Computed values

We ran r2SCAN meta-GGA on the strontium zirconium titanium oxide Sr2ZrTiO6 (#225) (+1% biaxial strain parallel to (111)) and found that its total energy per atom referenced to zero strain is 2.435 meV/atom and its mean in-plane normal stress in the tension-positive convention is 3.220 GPa. When Cd2MgSe3 (P3m1) (+4.5% uniaxial strain along [1-100], other dimensions held) is calculated with DFT (PBE) (remark: doubtful: it includes the strain energy of another functional's geometry), the total energy per atom referenced to zero strain is -7.224 meV/atom. When the hafnium zirconium niobium oxide Hf2ZrNbO8 (#25) (under uniaxial strain of -1% in the [100] direction) is calculated with DFT (PBEsol), the total energy per atom referenced to zero strain is 0.966 meV/atom and the tension-positive uniaxial stress is -2.732 GPa. When Ti2SiGeO8 (#71) (+1.5% biaxial strain parallel to (001)) is calculated with rigid-ion Morse (force field), the total energy per atom referenced to zero strain is 8.170 meV/atom and the mean in-plane normal stress in the tension-positive convention is 8.797 GPa. We ran PBE+D3(BJ) on Ga4TeSe2S (#156) (-4.5% biaxial strain parallel to (0001)) and found that its total energy per atom referenced to zero strain is 38.41 meV/atom and its mean in-plane normal stress in the tension-positive convention is -5.786 GPa. We ran MACE-MPA-0+D3(BJ) (machine-learned potential) on trigonal Te (under uniaxial strain of +0.75% in the [11-20] direction) (remark: doubtful: it relaxed to a cell whose proportions differ from the given one's by over 8%) and found that its total energy per atom referenced to zero strain is 0.104 meV/atom and its tension-positive uniaxial stress is 0.153 GPa. We ran rev-vdW-DF2 on CrSe2 (P63/mmc) (+2% biaxial strain in the (0001) plane) and found that its total energy per atom referenced to zero strain is 9.010 meV/atom and its mean in-plane normal stress in the tension-positive convention is 3.789 GPa. When the copper cadmium titanium sulfide Cu2CdTiS4 (#121) (-1.5% biaxial strain parallel to (110)) is calculated with PET-MAD-S 1.6 (machine-learned potential), the total energy per atom referenced to zero strain is 2.845 meV/atom and the mean in-plane normal stress in the tension-positive convention is -1.573 GPa. When Cd5S2SeTe2 (#160) (under uniaxial strain of -1.5% in the [0001] direction) is calculated with DFT-LDA, the total energy per atom referenced to zero strain is 1.206 meV/atom and the tension-positive uniaxial stress is -0.895 GPa. We ran GFN1-xTB (tight binding) on SnGeSi (#164) (under uniaxial strain of -0.75% in the [11-20] direction) and found that its total energy per atom referenced to zero strain is 0.352 meV/atom and its tension-positive uniaxial stress is -0.544 GPa. When HfZrTi2O8 (Pm) (-1.5% uniaxial strain along [010]) is calculated with DFT (PBEsol), the total energy per atom referenced to zero strain is 1.655 meV/atom and the tension-positive uniaxial stress is -3.147 GPa. We ran DFT-LDA on Ge2Ga2Te5 (R3m) (+0.75% biaxial strain in the (0001) plane) and found that its total energy per atom referenced to zero strain is 0.865 meV/atom and its mean in-plane normal stress in the tension-positive convention is 0.700 GPa.